Simulation summary

Task: estimate the HSE06 hybrid DFT result for MgHgZnS3 (P3m1) ((0001) biaxial strain, ε = -1.6%).
Answer: calculated min. direct gap 1.974 eV

Q: What does HSE06@PBE give for ordered Cs0.5Na0.5I (P-3m1) (constrained to the CsInI2 lattice)?
A: The calculated min. direct gap is 4.260 eV.